Simulation summary

We ran r²SCAN on selenium incorporated on the iodine sublattice (site 2 of 2) in a sheet of Bi2STeI2 (substitution level 1/12) and found that its cell parameter a is 4.270 Å, its unit-cell edge length b is 7.509 Å, its thickness between the outermost atoms is 4.089 Å, its mean distance between the dopant and its 3 nearest neighbours is 2.871 Å and its ΔA_atom/A_atom is -1.210 %.
We ran PBEsol on germanium incorporated on the phosphorus sublattice in tavorite-type LiPVO4F (substitution level 1/4) and found that its density of states within about 0.4 eV of the Fermi energy is 0.362 states/eV per atom, its DOS spin polarization near EF is 99.99 %, its net spin magnetic moment per cell is 7 μ_B and its largest single-site spin moment (m_max) is 1.472 μ_B.
We ran BEEF-vdW on HfMo2Ti2S5Se5 (Cm) (remark: doubtful) and found that its density of states within about 0.4 eV of the Fermi energy is 0.521 states/eV per atom, its DOS spin polarization near EF is 4.43 % and its largest single-site spin moment (m_max) is 0.853 μ_B.
We ran LDA on the (010) surface of titanium selenide Ti3Se (Cmcm) (film thickness 4.7 Å) and found that its density of states within about 0.2 eV of the Fermi energy is 1.309 states/eV per atom.
When GaAl7P3As5 (Pm) is calculated with PBEsol, the theoretical widest gap in the density of states around EF is 1.280 eV and the theoretical ε(lowest unoccupied) − ε(highest occupied) is 1.280 eV.
When a neutral B-on-Ni antisite in LaNi3GaB (P-31m) (36-atom cell) is calculated with HSE06, the density of states within about 0.4 eV of the Fermi energy is 0.453 states/eV per atom.
We ran r²SCAN on the (11-20) surface of Au2CuSn3 (P6322) (7.4 Å film) and found that its work function φ is 4.4 eV.
We ran SCAN+rVV10 on a neutral Cr-on-Hf antisite in HfTiCr4 (F-43m) (24-atom cell) and found that its density of states within about 0.4 eV of the Fermi energy is 0.718 states/eV per atom.
We ran r²SCAN on Sr3MgHf2Zr2Sb8 (C2/m) and found that its ΔH_mix relative to Mg2HfZrSb4 (P2/m) and Sr2HfZrSb4 (P2/m) is 23.71 meV atom⁻¹.
When a neutral vacancy on the thallium sublattice in thallium iron sulfide Tl2Fe3S4 (C2/m) (36-atom host supercell, chemical potentials taken from the elemental phases) is calculated with PBEsol (remark: doubtful: the cells may be in different spin or electronic states, so their differences needn't come from the stated change), the formation energy E_f is 0.2 eV.
We ran PBEsol on lanthanum incorporated on the barium sublattice in barium calcium cadmium arsenide BaCaCdAs2 (Cmc21) (substitution level 1/6) and found that its theoretical widest gap in the density of states around EF is 0.680 eV and its theoretical ε(lowest unoccupied) − ε(highest occupied) is 0.000 eV.
When intermetallic BaPtZn (P63/mmc) is calculated with HSE06 (remark: doubtful: it includes the strain energy of another functional's geometry), the formation energy from the elements is -0.7 eV/atom.
When a neutral vacancy on the ruthenium sublattice (site 2 of 7) in intermetallic Ti3Ta2Nb2Ru7 (Pm) (28 atoms per supercell) is calculated with r²SCAN, the average displacement of first-nearest-neighbor atoms away from the defect site is -0.036 Å and the largest atomic shift in the host crystal is 0.137 Å.
When a neutral vacancy on the hydrogen sublattice in barium aluminum tin hydride BaAlSnH (P3m1) (36-atom host supercell, chemical potentials taken from the elemental phases) is calculated with HSE06 (remark: doubtful: it includes the strain energy of another functional's geometry), the formation energy E_f is 0.9 eV.
We ran HSE06 on intermetallic SrZrPd2 (P4/mmm) and found that its theoretical band gap is 0.0 eV.
When intermetallic ScZrZn2(010) surface (Cmcm) (film thickness 4.7 Å) is calculated with r²SCAN, the work function φ is 3.5 eV.